a-SiO2, 1.4 free OH per square nanometre, ligand transfer O* + GeF4 → O-GeF3* + F*, which hands F to a top Si atom (originally bonded to 4 O), 1.45 nm² cell
functional: transition-state theory on r²SCAN+rVV10
remark: not checked against measurements; a higher saddle may lie on the way; one patch of a glass that a learned potential made; the saddle covers only a later part of the step; the site is in a strained three-membered ring; the surface is metastable, as it has a lower form
log10 of the rate of crossing the barrier in s⁻¹ (from the gas at 1 Torr, per free site, 150 °C): 1.9
log10 of the rate of crossing the barrier in s⁻¹ (from the gas at 1 Torr, per free site, 250 °C): 1.7
log10 of the rate of crossing the barrier in s⁻¹ (from the gas at 1 Torr, per free site, 350 °C): 1.5
log10 of the rate constant of crossing the barrier in s⁻¹ (from the adsorbed state, 150 °C): 6.4
log10 of the rate constant of crossing the barrier in s⁻¹ (from the adsorbed state, 250 °C): 7.5
log10 of the rate constant of crossing the barrier in s⁻¹ (from the adsorbed state, 350 °C): 8.3

Ge(111) surface covered with adsorbed hydrogen, reaction GeH3SiH3(g) + H* → SiH3* + GeH4(g) (exchange with a surface group; the two bonds swap partners) at a surface Ge atom, 1.25 nm² cell
functional: transition-state theory on r²SCAN+rVV10
remark: not checked against measurements
log10 of the rate of crossing the barrier in s⁻¹ (from the gas at 1 Torr, per free site, 300 °C): -14.7
log10 of the rate of crossing the barrier in s⁻¹ (from the gas at 1 Torr, per free site, 400 °C): -12.1
log10 of the rate of crossing the barrier in s⁻¹ (from the gas at 1 Torr, per free site, 500 °C): -10.2
log10 of the rate constant of crossing the barrier in s⁻¹ (from the adsorbed state, 300 °C): -5.6
log10 of the rate constant of crossing the barrier in s⁻¹ (from the adsorbed state, 400 °C): -2.9

H-saturated Si(100)-2×1 (two H per dimer, one on each Si), reaction Si-H* + Si3H8 → Si-SiH2(SiH3)* + SiH4 (ligand exchange on a hydrogen-ended surface), 1.18 nm² cell
functional: transition-state theory on HSE06-D3(BJ)//r²SCAN+rVV10
remark: not checked against measurements
log10 of the rate of crossing the barrier in s⁻¹ (from the gas at 1 Torr, per free site, 100 °C): -21.2
log10 of the rate of crossing the barrier in s⁻¹ (from the gas at 1 Torr, per free site, 200 °C): -16.7
log10 of the rate of crossing the barrier in s⁻¹ (from the gas at 1 Torr, per free site, 300 °C): -13.8
log10 of the rate of crossing the barrier in s⁻¹ (from the gas at 1 Torr, per free site, 400 °C): -11.7
log10 of the rate constant of crossing the barrier in s⁻¹ (from the adsorbed state, 100 °C): -17.6
log10 of the rate constant of crossing the barrier in s⁻¹ (from the adsorbed state, 200 °C): -11.4

β-Si3N4(10-10) surface with 4.5 NH2 groups and 4.5 NH groups per nm², etch step (*N)3Si(NH2) + HCl(g) → (*N)2SiCl(NH2) + *NH (HCl breaking the Si-N back bond), 1.32 nm² cell
functional: transition-state theory on rev-vdW-DF2//r²SCAN+rVV10
remark: r2SCAN+rVV10 missed its lab check on barriers; a higher saddle may lie on the way; the saddle covers only a later part of the step
log10 of the rate of crossing the barrier in s⁻¹ (from the gas at 1 Torr, per free site, 600 °C): -2.5

H/AlN(000-1), reaction GaH(g) + H* → GaH2* (insertion in a surface bond) at a surface N atom, H on three top atoms in four, 1.00 nm² cell
functional: transition-state theory on HSE06-D3(BJ)//r²SCAN+rVV10
remark: not checked against measurements
log10 of the rate of crossing the barrier in s⁻¹ (from the gas at 1 Torr, per free site, 1100 °C): 4.1
log10 of the rate of crossing the barrier in s⁻¹ (from the gas at 1 Torr, per free site, 1350 °C): 4.1
log10 of the rate of crossing the barrier in s⁻¹ (from the gas at 1 Torr, per free site, 1600 °C): 4.0
log10 of the rate constant of crossing the barrier in s⁻¹ (from the adsorbed state, 1100 °C): 8.5
log10 of the rate constant of crossing the barrier in s⁻¹ (from the adsorbed state, 1350 °C): 9.2
log10 of the rate constant of crossing the barrier in s⁻¹ (from the adsorbed state, 1600 °C): 9.8

pristine InP(110) surface, etch step SF4(g) → 2 F (each on 1 In) + SF2 (on 1 P) (SF4 breaking its S-F bond), 1.47 nm² cell
functional: transition-state theory on RPBE//r²SCAN+rVV10
remark: not checked against measurements; the saddle may be that of another motion
log10 of the rate of crossing the barrier in s⁻¹ (from the gas at 1 Torr, per free site, 250 °C): -1.2
log10 of the rate of crossing the barrier in s⁻¹ (from the gas at 1 Torr, per free site, 600 °C): -0.2
log10 of the rate constant of crossing the barrier in s⁻¹ (from the start of the path, 25 °C): 8.2